DFT results

[HSE06] β-Ga2O3 (C2/m), (Be_Ga + V_O) complex, charge 0, spin 1/2, on the Ga site with 4 O at a mean 1.84 Å and the O site with 3 Ga at a mean 1.91 Å, about Cs symmetry, nucleus: O with 3 Ga at 1.83 to 1.93 Å, 1.93 Å from the atom with the most spin, mean of 2 alike (remark: this charge is never the stable one): PAW-sphere p spin population of the atom = 0.015 electrons
[PBEsol ΔSCF on r²SCAN+rVV10 geometries] bare hexagonal La2O3(0001), C atom (bonded to 3 H and Si; one of 3 alike) of intact adsorbed SiMe3Cl, coverage 0.83 per nm² (remark: not checked against measurements; at best metastable, as a reacted form is lower; a little less sure, as it converged slowly): C 1s core-electron binding energy shift (ΔCEBE) from the C site with 3 H and one Si as bonded neighbours in an isolated SiMe3Cl molecule = -0.88 eV
[BEEF-vdW on rev-vdW-DF2 geometries] bare m-ZrO2(-111) surface, ordered monolayer of the carboxylic acid C7H5F9O2 (R-COOH → RCOO* + H*, R = 1H,1H,2H,2H-perfluorohexyl, H* on a surface anion) (remark: not checked against measurements; a small difference, which magnifies errors): ΔE_rxn per additional molecule for a coverage change from 2.25 to 3.38 nm⁻² (exothermic if negative) = -2.1 eV
[r2SCAN] zinc-blende AsGa, (N_As + O_As) complex, charge +1, Cs symmetry, local vibrational mode: the 4th highest of 6, shared by the defect's N and O: harmonic vibrational frequency = 402 cm⁻¹, harmonic vibrational frequency with the defect's ¹⁴N replaced by ¹⁵N = 391 cm⁻¹, harmonic vibrational frequency with ¹⁸O substituted for ¹⁶O at the defect O atom = 385 cm⁻¹
[harmonic transition-state theory on RPBE//rev-vdW-DF2] RuOF4* → RuOF3* + F* on Ru(0001) already carrying 23.6 × 10¹⁴ B adatoms/cm², surface cell area 1.02 nm² (remark: the layer has a lower arrangement that the search missed; the search may have missed a lower arrangement of the layer; may be too fast, as any rise to the separated fragments isn't counted): log10 of the reactive sticking coefficient at 300 °C = 0.0
[r²SCAN+rVV10 on rescaled rev-vdW-DF2 geometries] Ir in place of one Si atom 5.0 Å below the Ni/Si-terminated NiSi(010) surface, axes b < a < c (remark: the same calculation in rev-vdW-DF2 missed its lab check on pure metals): substitution energy E_sub (Ir on the Si site, elemental solid reference states) = 2.47 eV
[r²SCAN+rVV10] antipolar Pbca-Hf0.5Zr0.5O2 with 6.25% of the host cations replaced by zinc and 6.25% by tungsten, relaxed lattice parameters and positions (zero stress), one Hf14Zr14Zn2W2O64 SQS, no configurational averaging (remark: not checked against measurements): relative energy with respect to the ferroelectric Pca2_1 phase = -9.2 meV per formula unit
[PBEsol ΔSCF on HSE06 geometries] layer of SiO2 on top of Si3N4, Si atom (bonded to 4 N at 1.65 to 1.80 Å; 2.8 Å from the defect's centre; 3.4 Å into the amorphous Si3N4 from the interface) at interstitial O (charge -2; 3.2 Å into the amorphous Si3N4 from the interface) in a stack (remark: atoms' shifts narrowly missed their lab check; one small model of the interface; not converged with the cell's size; the frozen core made Si's shifts 12% too large in test molecules): Si 2p core-level shift (CLS) referenced to the same atom in the defect-free cell = -1.62 eV, Si 2p chemical shift due to initial-state effects, relative to the same atom in the defect-free system = -1.59 eV, final-state contribution to the Si 2p core-level shift relative to the same atom without the defect = -0.03 eV
[r²SCAN on HSE06 geometries] 4H-SiC (P63mc), Al on Si's site next to Cl on C's site, 4H polytype, charge -1, spin 1/2, on the hexagonal site of C and the quasi-cubic site of Si, about C1 symmetry, nucleus: C with 4 Si at 1.83 to 1.90 Å, 1.83 Å from the atom with the most spin: local spin population from Voronoi analysis = 0.031 electrons
[optB88-vdW on rev-vdW-DF2 geometries] bare (111)-oriented palladium surface, ordered monolayer of the phosphonic acid C18H39O3P (R-PO(OH)2 → RPO3H* + ½ H2, R = octadecyl), packing density 5.09 molecules/nm², 1 per supercell (remark: this kind of calculation missed its lab check; r2SCAN+rVV10's magnetism here may be an artefact; such changes were mostly too negative; noisy by about 0.05 eV): work function difference (coated minus uncoated) = -1.65 eV
[RPBE//rev-vdW-DF2] surface reaction SiHCl3* → SiCl3* + H* over CoSi(100) (Co/Si termination) at an iPr-amd coverage of 1.3 per nm², 1.56 nm² cell, iPr-amd: N,N'-diisopropylacetamidinate (remark: it binds differently on the clean surface; the clean surface's cell may differ in width; the clean surface's value is doubtful): transition-state destabilization relative to the clean surface, both energies referenced to the gas (positive = less stable) = 1.55 eV
[LAK on r²SCAN geometries] Al-site-doped AlN (P63mc, [C]/([C]+[Al]) = 6.25%, N_C = 3.0×10²¹ cm⁻³), periodic neutral dopants, r2SCAN lattice of the undoped material, dopant site symmetry m, SOC not included (remark: not checked against measurements): magnetic moment per dopant atom = 1 Bohr magnetons, magnetic moment of the carbon atom = 0.48 Bohr magnetons, contribution of C's neighbours to the magnetic moment = 0.07 Bohr magnetons
[HISS] beta-N4Si3 (P6_3/m), Ta_i defect, net spin moment: 1 μB for charge 0, 0 μB for charge -1, metastable defect configuration for charge -1 (remark: one charge is never the lowest (negative U); this method missed its lab check): (1-/0) CTL above the VBM = 6.00 eV, (1-/0) CTL below the CBM = 0.62 eV
[r2SCAN] a-In–Ga–Zn–O with cation ratio In:Ga:Zn = 1:1:2, Zn atom (bonded to 4 O; 3.52 Å from the defect) at an O vacancy holding one H (charge -1; as H on metal; the missing O was bonded to 1 In, 1 Ga and 2 Zn; nearest metals In at 2.0 Å, Zn at 2.0 Å, Zn at 2.1 Å, Ga at 2.2 Å and Zn at 3.4 Å) (remark: such values missed their lab check; a learned potential made the glass; metals trap two of the electrons, and in HSE06 such forms are almost never as stable as charge +1): C_Q(⁶⁷Zn) = 16.0 MHz, quadrupole asymmetry parameter η = 0.61
[HISS] diamond-cubic Ge (Fd-3m), (As_Ge + V_Ge) complex, net magnetization 1 μB (q = 0), 0 μB (q = -1) (remark: the spin is unsure; a lower electronic state was found; such barriers missed their lab check, and real ones can be far lower): hole capture barrier from Marcus theory (initial charge state -1) = 0.04 eV
[HSE06] zinc-blende GaP, V_Ga defect, net magnetization 3 μB (q = 0), 2 μB (q = -1) (remark: the spin is unsure; such energies were too low in their lab check): vertical emission energy for radiative electron capture at charge state 0 = 1.45 eV, vertical photoionization energy for electron emission from charge state -1 = 1.97 eV, E_em^vert (h⁺ capture, initial q = -1) = 0.29 eV, vertical valence-band-to-defect transition energy, initial charge 0 = 0.80 eV
[ωB97M-V/SMD//B3LYP-D4] oxidation of Si(OH)3-H at its Si-H bond by HF-containing aqueous H2O2, 3 additional explicit water molecules, 1 M preassociated etchant, stepwise oxidation (remark: this method missed its lab check): ΔE‡_elec(gas) contribution to ΔG‡ (25 °C) = 37.7 kJ mol⁻¹, solvation contribution to the Gibbs free energy of activation (implicit solvent, 25 °C) = 28.1 kJ mol⁻¹, ΔZPE‡ at 25 °C = 1.6 kJ mol⁻¹, thermal contribution to the activation enthalpy (excluding zero-point energy) at 25 °C = -3.4 kJ mol⁻¹, −TΔS‡ at 25 °C = 55.5 kJ mol⁻¹
[LAK on r²SCAN geometries] a-In–Ga–Zn–O with cation ratio In:Ga:Zn = 2:1:1, In atom (neighbours O at 2.09, 2.10, 2.10, 2.14 and 2.17 Å; nearest metal Zn at 3.02 Å; 4.47 Å from the defect) at an O vacancy holding one H (charge 0; as H on metal; the missing O was bonded to 1 In, 1 Ga and 1 Zn; nearest metals Ga at 1.7 Å, Zn at 1.9 Å, In at 2.5 Å, In at 3.7 Å and In at 3.9 Å) (remark: a learned potential made the glass; it may ionize in a larger cell; this form is never the stable one in HSE06): integrated s spin density within the atom's PAW sphere = 0.002 electrons, atomic p spin population (PAW sphere) = 0.001 electrons, d-orbital spin population in the atom's PAW sphere = 0.001 electrons
[HISS] oxygen interstitial (O_i) in the vicinity of the monolayer WS2/a-HfO2 interface, 0.3 Å into the monolayer WS2 from interface 1, bonded to 3 Hf at charge +1, bonded to 3 Hf at charge -2 (remark: one site in one model; one charge is only metastable; the glass itself may hold the carrier; includes a wider rearrangement of the stack; the defect moves or rebonds away from this site; not converged with the cell's size; its depth differs with its charge; the same calculation in HSE06 missed its lab check): E(+1/0) − E_v, 1L-WS2 = -0.91 eV
[r²SCAN+rVV10] clean monoclinic HfO2(-111) surface, Si atom (in Cl3Si; bonded to 3 Cl, and to Hf of the surface) of the adsorbed product of the step SiCl3* → SiCl2* + Cl* (earlier: Si2Cl6 dissociates at its bond to SiCl3; SiCl3 = trichlorosilyl), adsorbed at an areal density of 0.76/nm² (remark: the product may have lower forms): shortest Si–Cl bond length = 2.07 angstrom, max. Si-Cl bond distance = 2.22 angstrom, silicon–hafnium bond distance to the surface = 2.84 angstrom, height z (z = 0 at the top heavy atom of the adsorbate-free surface) = 1.5 angstrom
[r²SCAN ΔSCF on r²SCAN+rVV10 geometries] trimethylsilylated α-cristobalite SiO2(101) (2.4 OSiMe3/nm², 2.4 OH/nm²), Sn atom (in a molecule with no bond to the surface; bonded to 4 N) of intact adsorbed Sn(NMe2)4, adsorbed at an areal density of 0.61/nm² (remark: not checked against measurements; one of several forms of this termination; at best metastable, as a reacted form is lower): chemical shift of the Sn 3d5/2 binding energy relative to Sn bonded to 4 N in gaseous Sn(NMe2)4 = -0.27 eV, initial-state part of the Sn 3d5/2 shift (relative to Sn bonded to 4 N in gaseous Sn(NMe2)4) = 0.42 eV, final-state (screening) part of the Sn 3d5/2 shift (relative to Sn bonded to 4 N in gaseous Sn(NMe2)4) = -0.69 eV
[B3LYP-D4/C-PCM] nucleophilic cleavage of the Si–O bond of SiF3–OAl(OH)2(H2O), a molecular model of aluminum silicate, by the F⁻ ion in water, 3 additional explicit water molecules, 1 M etchant, associative mechanism (remark: this method missed its lab check; the metal has fewer neighbors than in many solids, so may react far more easily than its film; the metal may hold too few waters; forms with a further bridge, which can be much lower, were left out): rise in G at 25 °C evaluated between the same two points as the ωB97M-V barrier = 30.7 kJ mol⁻¹
[PBEsol] O-capped TiN(111), 1 ML O at next-layer N sites, H on one O in three, band of the symmetric Si-C stretch of CH3 bonded to Si (one mode per cell) at the reacting site after the step O-H* + SiMe3(NMe2) → O-SiMe3* + HNMe2, cell area 0.9 nm² (remark: such values missed their lab check in r2SCAN+rVV10; an idealized termination; the product may have lower forms): harmonic frequency = 617 cm⁻¹
[LAK on r²SCAN geometries] a-In–Ga–Zn–O with cation ratio In:Ga:Zn = 1:2:1, Ga atom (bonded to 4 O; 3.61 Å from the defect) at interstitial H (charge +1; as a hydroxyl; nearest metals Ga at 2.4 Å, Ga at 2.5 Å, Zn at 2.9 Å, In at 3.1 Å and Ga at 3.2 Å) (remark: such values missed their lab check; a learned potential made the glass): C_Q(⁷¹Ga) = -7.2 MHz